compound	case	method	result
gas-phase formation of InCl2I and HCl from InCl3 and HI by protonolysis	-	ωB97X-D3(BJ)	length of the reacting In–Cl bond in the first reactant 2.28 Å; MBO(In–Cl) for the reacting bond in the first reactant 1.06; Hirshfeld partial charge on the In atom of the first reactant 0.67 e; r(H-I) for the reacting bond of reactant 2 1.61 Å; Mayer bond order of the reacting H-I bond in the second reactant 0.99
gaseous InClBr2⁺	doublet, cation of: dibromochloroindium	ωB97X-D3(BJ)	In-Cl internuclear distance 2.218 Å; distance from the indium centre to a ligand bromine atom 2.476 Å; angle Br-In-Br 73 °; smallest Br–In–Cl bond angle 143 °; maximum bond angle θ(Br-In-Cl) 144 °
gaseous InCl2I⁺	doublet, cation of: dichloroiodoindium	ωB97X-D3(BJ)	distance from the indium centre to a ligand chlorine atom 2.235 Å; In-I internuclear distance 2.813 Å; angle Cl-In-Cl 151 °; smallest Cl–In–I bond angle 104 °; maximum bond angle θ(Cl-In-I) 105 °
gaseous InCl2(AsH3)⁺	singlet, cation of: (arsine)dichloroindium	ωB97X-D3(BJ)	distance from the indium centre to a ligand chlorine atom 2.246 Å; In-As internuclear distance 2.644 Å; smallest As–In–Cl bond angle 109 °; maximum bond angle θ(As-In-Cl) 110 °; angle Cl-In-Cl 140 °